First-principles data

With DFT-LDA, we obtain for a bilayer of α-In2Se3-type In2Te3 (fourfold side up) on α-In2Se3-type In2Te3 (fourfold side down) in AbBcA AbCcA stacking (site order: bottom to top, uppercase = anion) (remark: not checked against measurements; a layer's own planes slip at some shifts, so it may keep its form only by symmetry) a stacking energy relative to AbBcA BcAaB of 177.20 meV per unit cell and an interlayer gap Δz between the interfacial atomic planes of 3.976 Å.

With optB86b-vdW, we obtain for a bilayer of α-In2Se3-type Al2Se3 (fourfold side up) on α-In2Se3-type Al2Se3 (fourfold side down) in AbBcA CaBbC stacking (sites lettered from the bottom, anions in capitals) (remark: not checked against measurements; sensitive to the choice of valence shells) a stacking energy relative to AbBcA BcAaB of 10.09 meV per unit cell and an interlayer gap Δz between the interfacial atomic planes of 3.274 Å.